Calculated properties

With MS-B86bl, we obtain for Mn replacing Mo (site 1 of 3) in WMo7 (R-3m) (1 in 28) (remark: doubtful: it includes the strain energy of another functional's geometry) a substitution energy of 0.40 eV.
With PBEsol, we obtain for As substituting for Si (site 5 of 8) in GeSi8C (Imm2) (1 in 40) a substitution energy of 0.25 eV.
With r²SCAN, we obtain for C replacing B in Mg2Sc2Ir4B (I4/mmm) (1 in 4) a substitution energy of 1.49 eV.
Calculations on B replacing Si in eulytite (bismuth orthosilicate) (1 in 6) with BEEF-vdW yield a substitution energy of 3.77 eV.
With r²SCAN+SOC, we obtain for Sb replacing Te in PbCd3Se3Te (Pmm2) (1 in 4) (remark: doubtful: it includes the strain energy of another functional's geometry) a substitution energy of 1.74 eV.
With PBEsol, we obtain for Ca substituting for Mg (next to 12 Mg) in Mg3Sc2Ru (P4/mmm) (1 in 27) a substitution energy of 0.11 eV.
With GAM, we obtain for Pt replacing Nb in ferroelectric lithium niobate (1 in 8) a substitution energy of 8.89 eV.
Calculations on Mg replacing In in LaPdIn4Ga2 (P4/mmm) (1 in 16) with PET-OMAD-S (machine-learned potential) yield a substitution energy of -0.50 eV.